DFT results

Hf1 La1 O5 Sc1 [Cc, No. 9] was studied in r2SCAN meta-GGA, where its mean atomic volume equals 13.7 A^3/atom.
Mo1 N5 Ti3 [P2₁/m, No. 11] was studied in r2SCAN meta-GGA, where its mean atomic volume equals 10.2 A^3/atom.
Sr3BiO5 [Pm] was studied in r2SCAN meta-GGA, where its mean atomic volume equals 17.2 A^3/atom.
Within r²SCAN+rVV10, Mg2Cr2S5 [C2/m] is found to have a mean atomic volume of 18.2 A^3/atom.
Co1 Ru2 S6 [Pca2₁, No. 29] was studied in r²SCAN+rVV10, where its mean atomic volume equals 14.5 A^3/atom.
BiSi2Se6 [P-1] was studied in r2SCAN meta-GGA, where its mean atomic volume equals 30.7 A^3/atom.
Within r2SCAN meta-GGA, O7 Tl2 W2 [P1̄, No. 2] is found to have a mean atomic volume of 18.5 A^3/atom.
As1 Ga2 Sb1 [Pna2₁, No. 33] was studied in r²SCAN+rVV10, where its mean atomic volume equals 25.3 A^3/atom.
B4 Mg5 [Immm, No. 71] was studied in r2SCAN meta-GGA, where its mean atomic volume equals 13.4 A^3/atom.
Within r²SCAN+rVV10, Bi1 In1 Nb3 [P4/nmm, No. 129] is found to have a mean atomic volume of 21.4 A^3/atom.
Ni4V4SbTe7 [Pm] was studied in r²SCAN+rVV10, where its mean atomic volume equals 21.6 A^3/atom.
Within r²SCAN+rVV10, Al1 Cu1 O6 Sn2 [C2/m, No. 12] is found to have a mean atomic volume of 11.5 A^3/atom.
Within r2SCAN meta-GGA, F15 H2 K4 N1 O1 Ti2 [P1, No. 1] is found to have a mean atomic volume of 14.2 A^3/atom.
Al2 Bi1 Rh2 [P3m1, No. 156] was studied in r²SCAN+rVV10, where its mean atomic volume equals 17.6 A^3/atom.
Within r2SCAN meta-GGA, Co1 Ge7 [P4/mmm, No. 123] is found to have a mean atomic volume of 17.8 A^3/atom.
Ga7B3 [P21/m] was studied in r2SCAN meta-GGA, where its mean atomic volume equals 16.9 A^3/atom.
Within r²SCAN+U, Cr1 O4 Ru1 [P2/c, No. 13] is found to have a mean atomic volume of 10.1 A^3/atom.
Within r²SCAN+rVV10, Ga2 Hf1 S6 Zn1 [P1, No. 1] is found to have a mean atomic volume of 21.2 A^3/atom.
LaMnCuGe2 [I-4m2] was studied in r2SCAN meta-GGA, where its mean atomic volume equals 18.9 A^3/atom.
CsLiMn2P2 [P4/nmm] was studied in HSE06+D3, where its mean atomic volume equals 20.8 A^3/atom.
NaCdInSb2 [P2/m] was studied in r²SCAN+rVV10, where its mean atomic volume equals 29.4 A^3/atom.
Within r2SCAN meta-GGA, Ca4 P2 Se1 [Pnma, No. 62] is found to have a mean atomic volume of 26.1 A^3/atom.
Al1 S3 Se1 V1 [P2₁/m, No. 11] was studied in r²SCAN+rVV10, where its mean atomic volume equals 21.9 A^3/atom.
Within r2SCAN meta-GGA, Cu1 Fe1 Sb1 [R3m, No. 160] is found to have a mean atomic volume of 17.6 A^3/atom.
RhTaMoO7 [P21/c] was studied in r²SCAN+rVV10, where its mean atomic volume equals 11.2 A^3/atom.
O5 Sc2 Sr2 [P2₁/c, No. 14] was studied in r²SCAN+rVV10, where its mean atomic volume equals 14.0 A^3/atom.
Within r2SCAN meta-GGA, LiFe3Ni3SiP3 [P-6m2] is found to have a mean atomic volume of 11.9 A^3/atom.
Within r²SCAN+rVV10, MgGe2Se5 [Cmcm] is found to have a mean atomic volume of 26.7 A^3/atom.
C1 O5 Te1 [P1̄, No. 2] was studied in r²SCAN+rVV10, where its mean atomic volume equals 12.3 A^3/atom.
Within r2SCAN meta-GGA, La6VN [Cmcm] is found to have a mean atomic volume of 31.6 A^3/atom.
Sn2VO4F [P21] was studied in r²SCAN+rVV10, where its mean atomic volume equals 13.3 A^3/atom.
Al1 In1 S6 Si2 [R3, No. 146] was studied in r2SCAN meta-GGA, where its mean atomic volume equals 21.5 A^3/atom.